Relaxed structures from a DFT study of the reaction H* + H* → H2(g) (recombinative desorption) at facing atoms of two dimer rows (Ge-H and Ge-H) on H-covered Ge(001)-2×1

They can include metastable forms and reference structures, such as a clean host or a free molecule. Learned potentials proposed many of the starting structures, and made any amorphous part.

A slab (Ge112H48), relaxed in r2SCAN+rVV10 with the first 64 atoms held:
160
Lattice="16.001 0 0 0 16.001 0 0 0 25" pbc="T T F"
H 2 0.829 6
H 6 0.829 6
H 10.001 0.829 6
H 14.001 0.829 6
H 2 3.171 6
H 6 3.171 6
H 10.001 3.171 6
H 14.001 3.171 6
H 2 4.829 6
H 6 4.829 6
H 10.001 4.829 6
H 14.001 4.829 6
H 2 7.171 6
H 6 7.171 6
H 10.001 7.171 6
H 14.001 7.171 6
H 2 8.83 6
H 6 8.83 6
H 10.001 8.83 6
H 14.001 8.83 6
H 2 11.172 6
H 6 11.172 6
H 10.001 11.172 6
H 14.001 11.172 6
H 2 12.83 6
H 6 12.83 6
H 10.001 12.83 6
H 14.001 12.83 6
H 2 15.172 6
H 6 15.172 6
H 10.001 15.172 6
H 14.001 15.172 6
Ge 2 2 7
Ge 6 2 7
Ge 10.001 2 7
Ge 14.001 2 7
Ge 2 6 7
Ge 6 6 7
Ge 10.001 6 7
Ge 14.001 6 7
Ge 2 10.001 7
Ge 6 10.001 7
Ge 10.001 10.001 7
Ge 14.001 10.001 7
Ge 2 14.001 7
Ge 6 14.001 7
Ge 10.001 14.001 7
Ge 14.001 14.001 7
Ge 0 2 8.414
Ge 4 2 8.414
Ge 8.001 2 8.414
Ge 12.001 2 8.414
Ge 0 6 8.414
Ge 4 6 8.414
Ge 8.001 6 8.414
Ge 12.001 6 8.414
Ge 0 10.001 8.414
Ge 4 10.001 8.414
Ge 8.001 10.001 8.414
Ge 12.001 10.001 8.414
Ge 0 14.001 8.414
Ge 4 14.001 8.414
Ge 8.001 14.001 8.414
Ge 12.001 14.001 8.414
Ge 4.032 0 9.822
Ge 7.969 0 9.822
Ge 12.032 0 9.822
Ge 15.97 0 9.822
Ge 4.031 4 9.822
Ge 7.969 4 9.822
Ge 12.032 4 9.822
Ge 15.969 4 9.822
Ge 4.031 8 9.822
Ge 7.969 8.001 9.822
Ge 12.032 8 9.822
Ge 15.97 8.001 9.822
Ge 4.031 12.001 9.822
Ge 7.969 12.001 9.822
Ge 12.032 12.001 9.822
Ge 15.969 12.001 9.822
Ge 2 0 11.149
Ge 10 0 11.149
Ge 2 4 11.149
Ge 10 4 11.149
Ge 2 8 11.149
Ge 10 8.001 11.149
Ge 2 12.001 11.149
Ge 10 12.001 11.149
Ge 6 0 11.32
Ge 14.001 0 11.32
Ge 6 4 11.32
Ge 14.001 4 11.32
Ge 6 8.001 11.32
Ge 14.001 8 11.32
Ge 6 12.001 11.32
Ge 14.001 12.001 11.32
Ge 2 2 12.512
Ge 10.001 2 12.512
Ge 2 6 12.512
Ge 10 6 12.512
Ge 2 10.001 12.512
Ge 10 10.001 12.512
Ge 2 14.001 12.512
Ge 10 14.001 12.512
Ge 6 2 12.782
Ge 14.001 2 12.782
Ge 6 6 12.782
Ge 14.001 6 12.782
Ge 6 10.001 12.782
Ge 14.001 10.001 12.782
Ge 6 14.001 12.782
Ge 14.001 14.001 12.782
Ge 0.118 2 14.071
Ge 3.882 2 14.071
Ge 8.118 2.001 14.072
Ge 11.883 2 14.072
Ge 0.118 6 14.072
Ge 3.882 6 14.071
Ge 8.118 6.001 14.071
Ge 11.882 6 14.072
Ge 0.118 10.001 14.071
Ge 3.882 10 14.072
Ge 8.118 10.001 14.072
Ge 11.882 10.001 14.072
Ge 0.118 14.001 14.071
Ge 3.882 14.001 14.072
Ge 8.118 14.001 14.072
Ge 11.882 14.001 14.072
Ge 0.752 0 15.332
Ge 3.247 0 15.332
Ge 8.753 0 15.332
Ge 11.248 0 15.333
Ge 0.752 4 15.332
Ge 3.247 4 15.332
Ge 8.753 4.001 15.332
Ge 11.249 4 15.333
Ge 0.752 8 15.332
Ge 3.247 8 15.332
Ge 8.753 8.001 15.332
Ge 11.248 8.001 15.333
Ge 0.752 12.001 15.332
Ge 3.248 12 15.333
Ge 8.753 12.001 15.332
Ge 11.248 12.001 15.333
H 0.216 -0.001 16.774
H 3.783 0.001 16.775
H 8.217 -0.001 16.775
H 11.784 0 16.775
H 0.216 4 16.774
H 3.783 4.001 16.775
H 8.218 4 16.775
H 11.784 4.001 16.775
H 0.216 8 16.774
H 3.783 8.001 16.775
H 8.218 8 16.775
H 11.784 8.001 16.775
H 0.216 12 16.774
H 3.783 12.001 16.775
H 8.217 12 16.774
H 11.784 12.001 16.775
